[MoO(H3SiO4)(OH)2(H2O)2] in water, octahedral, doublet, ligand bound by 1 O, protonated at O ×3; ligand, in any protonation state: silicate
functional: B3LYP-D4/C-PCM with 12 explicit outer waters
average distance from molybdenum to the oxygen donor atoms of the ligand: 1.988 Å
mean bond length ⟨Mo–O_oxo⟩: 1.684 Å
average Mo–O(hydroxide) bond length: 1.965 Å
average Mo–Ow bond distance: 2.362 Å
hydrogen-bond number NHB (donor: solute, acceptor: outer waters): 7
nHB accepted from outer-shell waters: 6